First-principles data

crystal, symmetry, system, theory, remark, result
HfAu3, Pmmn, "(111)-oriented top face, current direction [10-1], single-crystalline, specularity p = 0, a axis shorter than b", r2SCAN + a Boltzmann size-effect model, not checked against measurements; its bulk resistivity comes from a calculation that missed its lab check, resistivity of a 5 nm wide square wire at 295 K 74.8 uOhm cm; resistivity of a 10 nm wide square wire at 295 K 50.4 uOhm cm; resistivity of a 20 nm wide square wire at 295 K 38.6 uOhm cm
unfunctionalized RuO2(110), -, "ordered monolayer of the thiol C18H38S (R-SH → RS* + H*, R = octadecyl, H* on a surface anion), 1-molecule cell, 2.55 molecules/nm²", optB88-vdW on rev-vdW-DF2 geometries, not checked against measurements; r2SCAN+rVV10's magnetism here may be an artefact; noisy by about 0.05 eV, WF of the uncoated surface 5.75 eV
"In-Ga-Zn oxide (amorphous, 3:2:1 metal atomic ratio)", -, "O atom (bonded to 2 In, 1 Ga and 1 Zn; to 1 In, 2 Ga and 1 Zn without the defect; 2.05 Å from the defect) at an O vacancy with one H 6.8 Å away (charge +1; as H on metal; the missing O was bonded to 2 In, 1 Ga and 1 Zn; the metals nearest to the vacant site are Zn at 1.9 Å, In at 1.9 Å, Ga at 2.3 Å, In at 2.5 Å and In at 3.4 Å)", LAK on r2SCAN geometries, such values missed their lab check; a learned potential made the glass; includes a lasting rearrangement of the glass, nuclear quadrupole coupling constant C_Q of ¹⁷O -1.70 MHz
zircon (ZrSiO4), -, "nitrogen-yttrium pair (N_O–Y_Zr), charge 0, spin 1, about Cs symmetry, nucleus: Zr with 7 O at 2.06 to 2.30 Å and 1 N at 2.26 Å, 2.26 Å from the atom with the most spin", DD-PBE0 on HSE06 geometries, the isotropic part is numerically unsure by about 3 MHz; the isotropic part lacks core polarization, isotropic ⁹¹Zr HFCC 9.61 MHz
wurtzite ZnO, P63mc, "Ni on Zn's site, charge 0, spin 1, about Cs symmetry, nucleus: Zn with 4 O at 1.97 to 1.98 Å, 3.28 Å from the atom with the most spin, mean of 2 alike", r2SCAN on HSE06 geometries, "rough, as it's sensitive to the k-mesh; the isotropic part lacks core polarization", ⁶⁷Zn isotropic hyperfine interaction A_iso -1.52 MHz; ⁶⁷Zn anisotropic hyperfine constant b (A∥ = a + 2b) 0.14 MHz
"clean, distorted cubic TaN(100) surface", -, "N atom (bonded to 2 C and Zr, and to Ta of the surface; N-C 1.47 Å, N-Zr 2.40 Å, N-surface Ta 2.31 Å; one of 2 alike) of intact adsorbed ZrCp(NMe2)3, coverage 0.65 × 10¹⁴ cm⁻²", RPBE ΔSCF on r2SCAN+rVV10 geometries, "not checked against measurements; the thin slab distorts; the surface is metastable, as it has a lower form; the slab is probably too thin, so it may be 0.4 eV off", "core-level N 1s binding-energy shift (relative to N bonded to 2 C and Zr in gaseous ZrCp(NMe2)3, a mean over 3 such atoms, after adding the adsorbate-free surface's work function) -0.51 eV"
amorphous HfO2 on an amorphous In2O3 substrate, -, "O atom (bonded to 1 H at 1.05 Å, 2 Hf at 2.15 Å and 1 In at 2.26 Å; bonded to the added H; 1.7 Å into the amorphous HfO2 from the interface) at Al on In's site with added H (charge +1; 1.0 Å into the amorphous HfO2 from the interface) in a stack", HSE06 ΔSCF, atoms' shifts narrowly missed their lab check; one small model of the interface, ΔE_B(O 1s) relative to the same atom in the defect-free system 1.69 eV
amorphous oxide of In and Ga in the atomic ratio 2:1, -, "O atom (of a hydroxyl; neighbours Ga at 2.04 Å (which has 6 O), In at 2.32 Å (5 O), In at 2.39 Å (6 O); H at 0.971 Å; 0.97 Å from the defect) at interstitial H (charge +1; as a hydroxyl; nearest metals Ga at 2.4 Å, In at 2.6 Å, Ga at 2.9 Å, In at 2.9 Å and In at 3.1 Å)", r2SCAN with a full core hole, such values missed their lab check; a learned potential made the glass, shift in the O K-edge absorption threshold with respect to the same atom without the defect 2.13 eV; O K-edge XAS centroid shift vs. the same atom in the defect-free structure 0.70 eV
polar orthorhombic Pca21 phase of Hf0.5Zr0.5O2 codoped with nitrogen on 3.12% and fluorine on 3.12% of the anion sites, -, "σ = 0, Hf16Zr16O60N2F2 SQS (one configuration), homogeneous P reversal through P4_2/nmc", HSE06 on r2SCAN+rVV10 geometries, not checked against measurements, polarisation switching barrier 64.0 meV per formula unit
the product complex of the gas-phase ligand exchange Ni(acac)2 + AlI3 → Ni(acac)I + Al(acac)I2, -, triplet; acac: acetylacetonate, r2SCAN-D4//ωB97X-D3(BJ), not checked against measurements; a ground state's spin is unsure, 298 K enthalpy referenced to the isolated reactants -202.8 kJ/mol
regular near-interface Si-Si bond in SiO2/Si(001) after Cl addition (model 2), -, "1.9 Å deep in Si, measured from interface 1", HISS, one site in one model; the defect moves or rebonds away from this site; includes a wider rearrangement of the stack; its rebonding leaves an atom further out short of a bond; the same calculation in HSE06 missed its lab check, "E(+1/0) − E_V, with E_V of Si 0.54 eV"
O on N's site with added H near the interface of Si3N4 on the polar faces of Al0.25Ga0.75N, -, "4.1 Å into the Al0.25Ga0.75N from interface 1, the metal face, (0001), of Al0.25Ga0.75N against Si3N4", HSE06 hybrid DFT, one site in one model; the passivant doesn't stay bonded at the defect; its depth differs with its charge; not checked against measurements, "binding energy of H relative to an interstitial H 5.8 Å into the Al0.25Ga0.75N, E_F at the VBM of Al0.25Ga0.75N (positive = bound) -1.24 eV; dissociation energy to interstitial H 5.8 Å inside the Al0.25Ga0.75N, Fermi level at the middle of the Al0.25Ga0.75N band gap -1.24 eV"